DFT results

PBEsol gives I substituting for Se (site 2 of 2) in ZnIn2S2Se2 (P1) (1 in 10) a substitution energy of 1.09 eV.
r2SCAN gives a neutral F vacancy in RaSnF6 (R-3) (24-atom cell) a net spin moment of the cell of 1 μB.
PBEsol+DMFT predicts that Zn-site Pd (site 3 of 3) in 6H-ZnS (1 in every 18 substituted) has a largest lasting moment of a d shell in the paramagnet of 0.650 μB and a largest instantaneous moment of a d shell of 1.021 μB.
HSE06 gives Nb4VGa3 (I4/mcm) a density of states within about 0.4 eV of the Fermi level of 0.453 states/eV per atom.
optPBE-vdW predicts that Hf₂ZrTiN₄(112̄0) surface (R3̄m, rhombohedral) (film 6.3 angstroms in thickness) (remark: doubtful: it includes the strain energy of another functional's geometry) has a surface energy of 2.86 J/m².
PBEsol gives CaZrMn4Si4 (P4/mmm) (remark: doubtful: the average over energy may be far from the value at the Fermi level itself, and can even change the other way) a spin polarisation near the Fermi level of 3.52 %.
PBEsol gives SrPtPoO₆ (P312, trigonal) a computed band gap of 0.84 eV.
HSE06 predicts that the (100) surface of SrPdAl3 (I4mm) (8.7 Å film) (remark: doubtful) has a density of states within about 0.2 eV of the Fermi level of 0.399 states/eV per atom.
r2SCAN predicts that Au₃Cu₃Ga(101̄0) surface (P6₃/m, hexagonal) (film 12.5 angstroms in thickness) has a density of states within about 0.2 eV of the Fermi level of 0.297 states/eV per atom.
r2SCAN predicts that a neutral vanadium-on-Ga antisite in V₅Ga₂C₃ (R3̄m, rhombohedral) (periodic cell with 40 atoms) has a density of states within about 0.4 eV of the Fermi level of 0.547 states/eV per atom.
PET-OMAD-S (machine-learned potential) gives Ga₂B₅N₆P (R3m, rhombohedral) a formation energy of -0.59 eV per atom.
PBEsol predicts that the neutral P self-interstitial in InAl₃P₂As₂ (Pm, monoclinic) (relative to the pure elements, supercell of 32 atoms) has a formation energy of 2.32 eV.
r2SCAN gives TaWMo₂Ge₄Si₄ (Imm2, orthorhombic) a density of 9.173 g/cm³, a mean distance to the nearest neighbour of 2.647 Å, a lattice constant a of 4.639 Å, a lattice constant b of 9.274 Å, a lattice constant c of 8.075 Å and a mean distance from W to its 10 nearest neighbours of 2.672 Å.
HSE06 predicts that a neutral Ta vacancy (site 2 of 2) in Zr₃Ta₂Ti₃Si₈ (Pm, monoclinic) (periodic cell with 32 atoms) has a density of states within about 0.4 eV of the Fermi level of 0.313 states/eV per atom.
r2SCAN predicts that the (100) surface of LuCuAs2 (P4/nmm) (7.6 Å film) has a surface energy of 1.19 J/m².
PET-MAD-S 1.6 (machine-learned potential) predicts that Nb₄VIr₅ (P4/mmm, tetragonal) (remark: without LO-TO splitting) has a highest zone-center phonon of 310 cm⁻¹.